rev-vdW-DF2 on r2SCAN+rVV10 geometries predicts that the reaction Si-O + HBr → Si-Br + H-O of one molecule with one Si-O bond in fluorine-doped silicate glass (SiOF) with 7 at% F (Si₃₆F₈O₆₈ supercell) (at one 1.59 Å bond picked as typical, with the attacked Si bonded to 1 F and 3 O, and the leaving O to 2 Si at an angle of 153° to the bond) (remark: the same calculation in r2SCAN+rVV10 missed its lab check on reaction energies; the glass is a bond-switching model; the attacked bond doesn't fully break) has a ΔrE relative to the infinitely separated molecule and glass, negative if exoergic of 1.04 eV.
harmonic transition-state theory on r2SCAN+rVV10//rev-vdW-DF2 predicts that the CH₂N* → HCN* + H* step on the (101) face of Al/Cu-terminated θ-CuAl₂ (remark: the same calculation in rev-vdW-DF2 missed its lab check on barriers) has a log10 of the rate constant of the forward reaction in s⁻¹ at 200 °C of 2.0, a log10 of the rate constant of the forward reaction in s⁻¹ at 300 °C of 4.0, a log10 of the rate constant of the forward reaction in s⁻¹ at 400 °C of 5.4 and a log10 of the backward rate constant in site⁻¹ s⁻¹ at 300 °C and unit coverages of 6.3.
r2SCAN + T-matrix and Boltzmann transport predicts that a vanadium atom occupying a carbon lattice site in 3C-silicon carbide [F-43m, No. 216] (charge +1, 2 unpaired electrons, V relaxed off the site, like an interstitial beside a vacancy, no free-carrier scattering, 1e20 defects/cm³) (remark: this method missed its lab check on dopants that give free carriers; the defect's scattering is probably a little low; leaves out scattering by the defect's spin or reorientation; may not be converged in the phonon mesh) has a lattice thermal conductivity at 300 K with defect scattering from force-constant changes only of 180 W/(m K).
HSE06 ΔSCF on r2SCAN+rVV10 geometries predicts that a surface Si atom (bonded to 3 Si, and to Si of the adsorbate; 1.0 Å below the adsorbate-free surface's top heavy atom) beside reacted SiMe3Cl (split into C3H9Si (on Si) and Cl (on Si)) on bare Si(111), with adatoms and rest atoms (2×2) (coverage 0.65 per nm²) (remark: its lab check passed, but had no case like this; the real surface's full reconstruction is left out; other products may be lower) has a Si 2p3/2 binding energy (referenced to the vacuum level of the adsorbate-free surface, calibrated to one measured line) of 103.98 eV and a silicon 2p3/2 core-electron binding energy shift (ΔCEBE) from the same level in the substrate of -0.12 eV.
r2SCAN+rVV10 on r2SCAN geometries gives one impact of a neutral 50 eV Ar atom on rearranged form of amorphous SiO2 with F (incident along the normal, aimed at a point 0.1 Å from the highest Si atom, on a line that passes 0.89 Å from F 0.8 Å above the top and 0.10 Å from Si 0.4 Å below the top, slab at 0 K, at the moment of the greatest force on the projectile) (remark: not checked against measurements; one trajectory, not a mean; a learned potential made the glass) a potential energy V (zero for the slab at rest with the projectile far away) of 15.58 eV.
r2SCAN ΔSCF on r2SCAN+rVV10 geometries gives a C atom (bonded to H and 2 C; one of 3 alike) of intact adsorbed pyridine on clean (111) surface of copper (coverage 1.14 per nm²) (remark: not checked against measurements) an initial-state part of the C 1s shift (relative to C bonded to H and 2 C in gaseous pyridine, a mean over 3 such atoms, after adding the adsorbate-free surface's work function) of 1.56 eV.
DFT-r2SCAN gives a Ga atom (bonded to 5 O; to 4 O without the defect; 2.44 Å from the defect) at interstitial H (charge -1; as a hydroxyl; nearest metals Ga at 2.4 Å, Zn at 2.6 Å, In at 2.8 Å, Ga at 3.0 Å and Ga at 3.1 Å) in amorphous In-Ga-Zn oxide (In:Ga:Zn = 2:3:1) (remark: such values missed their lab check; a learned potential made the glass; metals trap two of the electrons, and in HSE06 such forms are almost never as stable as charge +1; includes a lasting rearrangement of the glass; the sign means little, as η is near 1) a ⁷¹Ga quadrupole coupling constant (C_Q) of 26.1 MHz and an EFG asymmetry parameter η of 0.92.
transition-state theory on r2SCAN+rVV10 predicts that the reaction O-H* + TiI4 → O-TiI3* + HI (first ligand exchange) on hydroxylated α-Al₂O₃(0001) (15.3 bridging OH nm⁻²) (1.37 nm² cell) (remark: this method missed its lab check on barriers; a higher saddle may lie on the way) has a common logarithm of the reaction rate in s⁻¹ per open site under 1 Torr of reactant gas at 400 °C of 0.7, a log10 of the rate constant (s⁻¹) for reaction from the adsorbed state at 100 °C of -6.3, a log10 of the rate constant (s⁻¹) for reaction from the adsorbed state at 200 °C of -2.2, a log10 of the rate constant (s⁻¹) for reaction from the adsorbed state at 300 °C of 0.5 and a log10 of the rate constant (s⁻¹) for reaction from the adsorbed state at 400 °C of 2.5.